Computed values

r2SCAN+rVV10 run on hydrogen-terminated In0.25Ga0.75N(0001) surface, reaction H* + H* → H2(g) (recombinative desorption) at two neighbouring top atoms (Ga-H and Ga-H), H adatoms at 0.75 per surface atom, 1.11 nm² cell (remark: not checked against measurements; one random arrangement of the alloy) finished: energy change of reaction, final state = separated products = 2.27 eV, reaction energy to the adsorbed products, before desorption = 2.07 eV, desorption energy of the gas-phase product = 0.20 eV
RPBE//r2SCAN+rVV10 run on RuAl(110) with 4.0 Cl per nm² on its terrace, etch step *RuCl2 + *Cl → RuCl3(g) (the Ru is an adatom, and takes Cl from the terrace), 1.00 nm² cell (remark: not checked against measurements; its electronic state is in doubt; r2SCAN+rVV10's magnetism here may be an artefact) finished: reaction energy to the adsorbed products, before desorption = 0.75 eV, E_rxn to the adsorbed product (lowest-energy configuration found) = 0.45 eV
RPBE//rev-vdW-DF2 run on decomposition of surface-bound CH3CH2OH to surface-bound CH3CH2O and H on Mo(110) with 1.7 coadsorbed C6H6 per nm², in-plane cell area 1.75 nm² (remark: not checked against measurements) finished: reaction energy with each species adsorbed separately = -1.39 eV
rev-vdW-DF2 run on surface reaction Ta(CH3O)2(NH2)(ads) → Ta(CH3OH)(CH3O)(NH)(ads) on N-terminated ε-TaN(10-11) (remark: this method puts whole depositions too far uphill) finished: reaction energy with each species adsorbed separately = 0.81 eV
rev-vdW-DF2//r2SCAN+rVV10 run on MgF2(110), ligand transfer F* + SiBr4 → Br* + SiFBr3, which hands Br to a top Mg atom (originally bonded to 5 F), 1.58 nm² cell (remark: not checked against measurements; the ligand ends on another atom) finished: energy of the separated products relative to the separated reactants = 0.00 eV, desorption energy of the volatile product = 0.30 eV
optB88-vdW//rev-vdW-DF2 run on transfer of one hydrogen atom from adsorbed Mo(NH3)Cl5 to the Mo/N-terminated β-Mo2N(001) surface to leave adsorbed Mo(NH2)Cl5 (remark: this method puts whole depositions too far uphill) finished: reaction energy with each species adsorbed separately = 0.24 eV
r2SCAN on r2SCAN+rVV10 geometries run on amorphous phase of TeO2, reaction Te-O + HF → Te-F + H-O of one molecule with one Te-O bond, for cleavage of one 2.22 Å bond selected for a low transition-state energy, where the attacked Te has 4 O neighbors and the departing O has 2 Te neighbors, with an Te–O–Te angle of 132° (remark: the same calculation in r2SCAN+rVV10 missed its lab check on reaction energies; a learned potential made the glass; other bonds change too; the molecule splits at another bond first) finished: energy of reaction from the separated gas molecule and glass, negative when energetically favored = -0.23 eV
optB88-vdW//rev-vdW-DF2 run on reaction HI* → H* + I* on Si-terminated IrSi(011) (axes b < a < c) precovered with 8.9 I per nm², in-plane cell area 1.57 nm² (remark: not checked against measurements; the layer rearranges into a higher form than its reference, and a lower one may exist) finished: reaction energy with each species adsorbed separately = 0.19 eV
r2SCAN+rVV10//rev-vdW-DF2 run on the reaction SiI3OC(CH3)(CHC(CH3)(O))* → SiI2OC(CH3)(CHC(CH3)(O))* + I* on Co/Si-terminated CoSi2(110) (remark: not checked against measurements; a lower, chelated state may have been missed) finished: reaction energy with each species adsorbed separately = -1.60 eV
optB88-vdW//rev-vdW-DF2 run on surface step HCOOH* + F* → HCOO* + HF* on an Rh(111) slab carrying 9.9 preadsorbed F atoms per nm², in-plane cell area 1.01 nm² (remark: not checked against measurements; an adsorbed state may be short-lived) finished: reaction energy with each species adsorbed separately = -0.74 eV
PBE0-D3(BJ) on r2SCAN+rVV10 geometries run on amorphous phase of TiSi2O6, reaction Ti-O + NH3 → Ti-NH2 + H-O of one molecule with one Ti-O bond, at a representative 1.79 Å Ti–O bond, with the attacked Ti coordinated by 4 O, and the leaving O by 1 Si and 1 Ti at 129° to that bond (remark: the same calculation in r2SCAN+rVV10 missed its lab check on reaction energies; a learned potential made the glass; other bonds change too; the search is unsure in glasses with a metal; the attacked bond doesn't fully break) finished: energy of reaction from the separated gas molecule and glass, negative when energetically favored = 0.32 eV
optB88-vdW//rev-vdW-DF2 run on reaction HfBr4* + SiCl3* → HfBr3* + SiBrCl3* on Si-terminated HfSi(210) (axes b < c < a) (remark: this method puts whole depositions too far uphill) finished: reaction energy with each species adsorbed separately = 2.21 eV
optB88-vdW//rev-vdW-DF2 run on conversion of adsorbed HCOOH to adsorbed COOH plus adsorbed hydrogen on Ru(0001) covered beforehand by 1.3 COD per nm², 1.59 nm² cell, cod: 1,5-cyclooctadiene (remark: not checked against measurements) finished: reaction energy with each species adsorbed separately = -0.89 eV
RPBE//rev-vdW-DF2 run on the reaction AlBrI* → AlBr* + I* on Al-terminated D023-ZrAl3(110) (remark: this method puts whole depositions too far uphill) finished: reaction energy with each species adsorbed separately = -0.04 eV
optB88-vdW//rev-vdW-DF2 run on surface reaction Al(CH3CH(CH2)CH3)(C5H5)(ad) → Al(CH3CH(CH2)CH3)(ad) + C5H5(ad) on Al-terminated Ni2Al3 (10-11) (remark: this method puts whole depositions too far uphill) finished: reaction energy with each species adsorbed separately = -0.98 eV
RPBE//rev-vdW-DF2 run on the reaction SiH4* + Cl* → SiH3* + HCl* on Ir(111) precovered with 7.8 Cl per nm², 1.03 nm² cell (remark: not checked against measurements; a pose with a barely broken bond is lower; an adsorbed state may be short-lived; only a state on top of the layer, and a chemisorbed one may have been missed; it may split as it lands; a bond is so stretched that an adsorbate may be little more than its pieces; the layer rearranges into a higher form than its reference, and a lower one may exist; the search may have missed a lower arrangement of the layer) finished: reaction energy with each species adsorbed separately = -1.13 eV
optB88-vdW//rev-vdW-DF2 run on reaction Ti(N(CH3)2)2(NH3)(Cp)* → Ti(HN(CH3)2)(N(CH3)2)(NH2)(Cp)* on N/Ti-terminated TiN(100) (remark: this method puts whole depositions too far uphill) finished: reaction energy with each species adsorbed separately = -0.13 eV
rev-vdW-DF2 run on the reaction cyclo[CH(SiCl)CHCHCHCH]* → cyclo[CH(Si)CHCHCHCH]* + Cl* on Ni/Si-terminated NiSi(010) (axes b < a < c) (remark: not checked against measurements) finished: reaction energy with each species adsorbed separately = 0.05 eV
HSE06-D3(BJ)//r2SCAN+rVV10 run on (2×1)-reconstructed Ge(100) carrying one F on every dimer atom, etch step (*Ge)2(*GeF)GeF + Cl(g) → (*Ge)2GeClF + *GeF• (Cl• breaking the Ge-Ge dimer bond), surface area of 1.28 nm² per cell (remark: not checked against measurements; without the halogen atom's spin-orbit coupling) finished: ΔE_rxn (separated reactants → product) = -2.40 eV
r2SCAN+rVV10//rev-vdW-DF2 run on reaction Ti(Cp)* → Ti(cyclo[CCHCHCHCH])* + H* on Si/Ti-terminated Ti5Si3(0001) (remark: this method puts whole depositions too far uphill; run without spin, with rev-vdW-DF2's change with spin added; the program warned about an electronic state) finished: reaction energy with each species adsorbed separately = -0.78 eV
rev-vdW-DF2 on r2SCAN+rVV10 geometries run on amorphous InGaZnO4, reaction Ga-O + HBr → Ga-Br + H-O of one molecule with one Ga-O bond, at one 2 Å bond picked for a low transition state, with the attacked Ga bonded to 5 O, and the leaving O to 2 Ga and 2 In at angles of 93°, 100° and 121° to the bond (remark: the same calculation in r2SCAN+rVV10 missed its lab check on reaction energies; a learned potential made the glass; other bonds change too; the search is unsure in glasses with a metal; the molecule falls apart with no barrier; the attacked bond doesn't fully break; includes a lasting rearrangement of the glass) finished: energy of reaction from the separated gas molecule and glass, negative when energetically favored = -0.29 eV
r2SCAN+rVV10 run on amorphous phase of LaAlO3, reaction Al-O + H2O → Al-OH + H-O of one molecule with one Al-O bond, averaged over 3 representative bonds (remark: this method missed its lab check on reaction energies; a learned potential made the glass; the search is unsure in glasses with a metal; many such bonds gave no path; at some sites the attacked bond doesn't fully break) finished: energy of reaction from the separated gas molecule and glass, negative when energetically favored = 0.31 eV
rev-vdW-DF2 on r2SCAN+rVV10 geometries run on SiN:H (Si-rich, amorphous, H content 13 at.%, model Si52N56H16), reaction Si-H + H2 → Si-H + H2 of one molecule with one Si-H bond, averaged over 3 representative bonds (remark: the same calculation in r2SCAN+rVV10 missed its lab check on reaction energies; the glass is a bond-switching model; an exchange, so it measures only a rearrangement of the glass) finished: reaction energy (relative to the gas-phase molecule and pristine glass, by-product in the gas phase, negative if exothermic) = 0.00 eV
rev-vdW-DF2//r2SCAN+rVV10 run on Si(111) whose top-layer Si atoms each carry one Cl, etch step (*Si)3SiCl + Br2(g) → (*Si)2SiBrCl + *SiBr (Br2 breaking the Si-Si back bond), surface area of 1.15 nm² per cell (remark: not checked against measurements; an adsorbed atom ends beneath the surface) finished: reaction energy relative to the separated reactants, at the most favorable site found = 2.35 eV
RPBE//r2SCAN+rVV10 run on amorphous Si3N4 with NH2 and NH surface densities of 4.3 and 4.3 nm⁻², etch step (*N)SiF3 + HF(g) → *NH + SiF4(g) (HF breaking the last Si-N back bond; once the site has reacted with 2 HF; the site also has a dative bond to *NH2), Si site with initial bond lengths Si–F 1.61, 1.61 and 1.63 Å, Si–N 1.73 and 2.15 Å, cleavage of the 1.73 Å bond, 1.16 nm² surface cell (remark: not checked against measurements; its edge-sharing tetrahedra may be unusually reactive; one patch of a glass that a learned potential made; one site of one small amorphous model; the surface is metastable, as it has a lower form) finished: E_rxn (non-interacting products minus non-interacting reactants) = -1.09 eV, reaction energy from separated reactants to adsorbed products = -0.98 eV, desorption energy E_des of the volatile product = -0.11 eV
r2SCAN+rVV10//rev-vdW-DF2 run on the reaction N2H4* → 2 NH2* on Pt(111) (remark: not checked against measurements) finished: reaction energy with each species adsorbed separately = -0.93 eV
ωB97M-V//r2SCAN+rVV10 run on fluorinated anatase TiO2(101), with 5.2 terminal F and 5.2 bridging F per nm², etch step *TiF2 + *O + HF(g) + H2O(g) → *TiF2-F + *O-H + H2O(g), where F is shared with Ti (HF splitting its H-F bond over TiF2 and O, with H2O as the proton's relay), surface area of 1.16 nm² per cell (remark: not checked against measurements; the product is barely a minimum) finished: reaction energy from the separated reactants to the adsorbed products, before desorption = -0.03 eV, desorption energy of the volatile product = 0.63 eV
PBE0-D3(BJ) on r2SCAN+rVV10 geometries run on densified amorphous SiO2, reaction Si-O + H2 → Si-H + H-O of one molecule with one Si-O bond, at one 1.65 Å bond picked for a low transition state, with the attacked Si bonded to 4 O, and the leaving O to 2 Si at an angle of 124° to the bond (remark: the same calculation in r2SCAN+rVV10 missed its lab check on reaction energies; the glass is a bond-switching model) finished: energy of reaction from the separated gas molecule and glass, negative when energetically favored = 0.23 eV
r2SCAN+rVV10//rev-vdW-DF2 run on the reaction AlH(EtCp)* → Al(EtCp)* + H* on Al-terminated NiAl(100) (remark: this method puts whole depositions too far uphill; an adsorbate's ring lies on the surface, and has nearly left its metal) finished: reaction energy with each species adsorbed separately = 0.11 eV
rev-vdW-DF2 run on splitting of SiH2OH* into SiH2* and OH* on the Mo5Si3(110) surface with silicon as the outermost layer (remark: not checked against measurements) finished: reaction energy with each species adsorbed separately = 0.36 eV
rev-vdW-DF2 run on I transfer from adsorbed SiH2I2 to the surface, leaving adsorbed SiH2I, on Si-terminated C54-TiSi2(111) already bearing 3.7 N(CH3)2 per square nanometer, in-plane cell area 1.36 nm² (remark: not checked against measurements; it may split as it lands) finished: reaction energy with each species adsorbed separately = -0.47 eV
RPBE//rev-vdW-DF2 run on the reaction H2* → 2 H* on Co/Si-terminated CoSi(100) precovered with 17.9 H per nm², 1.17 nm² cell (remark: not checked against measurements) finished: reaction energy with each species adsorbed separately = 0.23 eV